Calculated properties

[GFN1-xTB (tight binding)] InGaN2 (P3m1): volume = 15.0 Å³/atom